Calculated properties

compound  symmetry  system  theory  remark  result
monoclinic YS2(010)  No. 12  8.5 Å thick  MS0  -  VBM depth below vacuum 5.2 eV
orthorhombic Ag2SiS3  No. 36  -  HLE17  -  calculated band-gap energy 2.3 eV
orthorhombic Ni4Ru  No. 71  -  SevenNet-0 (machine-learned potential)  -  G_VRH 72.30 GPa; E_Hill 197.2 GPa; isotropic Poisson ratio (VRH) 0.364; polycrystalline longitudinal sound velocity 5.894 km/s; transverse elastic wave velocity in the polycrystal 2.725 km/s; Debye temperature from elastic constants 405.4 K
trigonal RhTlAgF6  No. 149  Cu_i⁰, 27-atom host supercell, chemical potentials taken from the elemental phases  r²SCAN  -  ΔEf -1.5 eV
monoclinic CuI2Cl  No. 11  -  LDA  -  transverse elastic wave velocity in the polycrystal 1.454 km/s; Debye temperature from elastic constants 162.6 K
rhombohedral VScO3(0001)  No. 148  9.3 Å thick  PBEsol+SOC  -  workfunction 4.6 eV
tetragonal In2CuAgS4(100)  No. 121  11.3 Å thick  vdW-DF3-opt2  doubtful: it includes the strain energy of another functional's geometry  specific surface energy 1.0 J m⁻²
Hf2Ti2CrN4  Cm  -  PBEsol  -  formation energy from the elements -1.5 eV atom⁻¹
trigonal Fe2Si  No. 164  Cr_Si, on 1 of 12 sublattice sites  r²SCAN  doubtful  D(E) averaged from about 0.4 eV below to about 0.4 eV above EF 0.506 states/eV per atom; spin polarization near the Fermi level 9.81 %; cell spin magnetic moment 22.7 Bohr magnetons; maximum atom-resolved spin moment 2.792 Bohr magnetons
tetragonal GaCuMg2Se4  No. 121  I_Se, on 1 of 20 sublattice sites  PBEsol  -  substitution energy 1.3 eV
monoclinic ZnTlLiSe2  No. 12  -  r²SCAN  -  lattice parameter a 13.57 Å; length of lattice vector b 4.160 Å; lattice constant c 10.59 Å
trigonal Si2Te3  No. 162  -  rVV10  -  elastic stiffness c33 36.85 GPa; elastic stiffness c44 7.14 GPa; isotropic Poisson ratio (VRH) 0.323
Pb4Cd3SnSe8  Pm  neutral Se vacancy (site 5 of 8), 32-atom cell, from the pure elements  LDA  doubtful: it includes the strain energy of another functional's geometry  ΔEf 2.0 eV
orthorhombic TlAuSb  No. 33  Tl_Sb⁰ (site 2 of 2), supercell of 24 atoms  N12  -  D(E) averaged from about 0.4 eV below to about 0.4 eV above EF 0.369 states/eV per atom
orthorhombic Sn2CuPdLa  No. 67  Co_Pd, on 1 of 6 sublattice sites  r²SCAN  -  lattice parameter a 6.378 Å; length of lattice vector b 6.388 Å; lattice constant c 10.74 Å; average distance from the dopant site to its 5 nearest neighbors 2.524 Å; relative variation of the volume per atom -1.219 %
monoclinic IrSiTe(100)  No. 14  5.8 Å thick  PBEsol  -  specific surface energy 1.0 J m⁻²
Y3IrPd2Al3  P-62m  -  r2SCAN+SOC  doubtful: it includes the strain energy of another functional's geometry  formation energy from the elements -1.0 eV atom⁻¹
cubic RuEu2H6(110)  No. 225  10.4 Å thick  PBEsol  -  specific surface energy 0.8 J m⁻²
tetragonal AlCuFe(100)  No. 129  4.4 Å thick  PBEsol  -  magnetic moment per atom 0.8 Bohr magnetons per atom
SrAgCu  P-6m2  (11-20) surface, 8.9 Å film  HSE06  -  workfunction 3.1 eV
tetragonal Ir4Ta4Sr3Ba  No. 107  -  r²SCAN  -  calculated band-gap energy 0.0 eV
HgZn3S3Se  P3m1  -  HSE12  -  calculated max. energy gap near EF 1.766 eV; calculated E_LUMO − E_HOMO 1.766 eV
tetragonal GaRu4Sc5  No. 123  -  r2SCAN+rVV10  -  D(E) averaged from about 0.2 eV below to about 0.2 eV above EF 0.589 states/eV per atom
SnSi3C2Ge2  Pm  neutral Si vacancy (site 6 of 6), 32-atom cell, from the pure elements  HSE06  doubtful: it includes the strain energy of another functional's geometry  ΔEf 3.0 eV
triclinic CuLi6B4O10  No. 1  -  BEEF-vdW  -  maximum atom-resolved spin moment 0.591 Bohr magnetons
Zr3NbC2N2  R-3m  Mo substituting for Nb, 1 in 4  r²SCAN  -  D(E) averaged from about 0.4 eV below to about 0.4 eV above EF 0.302 states/eV per atom
cubic Al4TaHf  No. 216  Sc_Hf, on 1 of 4 sublattice sites  r²SCAN  -  reflectance at 589 nm 55.21 %; index of refraction n for 589 nm light 4.078; k (589 nm) 3.261; index of refraction n for 193 nm light 1.421; k (193 nm) 2.547
rhombohedral SnAu2Sb(11-20)  No. 160  6.2 Å thick  HSE06  -  D(E) averaged from about 0.2 eV below to about 0.2 eV above EF 0.388 states/eV per atom
hexagonal GaNi2V  No. 194  N_i⁰, 32-atom host supercell, chemical potentials taken from the elemental phases  r²SCAN  -  ΔEf -0.5 eV
orthorhombic RhZrMg(100)  No. 62  11.1 Å thick  r²SCAN  -  D(E) averaged from about 0.2 eV below to about 0.2 eV above EF 0.590 states/eV per atom
rhombohedral GaCdSbSe(11-20)  No. 160  6.5 Å thick  PET-OMAD-S (machine-learned potential)  -  specific surface energy 0.4 J m⁻²
AgAuTe  C2/m  (001) surface, 16.7 Å film  HSE06  doubtful: it includes the strain energy of another functional's geometry  specific surface energy 0.2 J m⁻²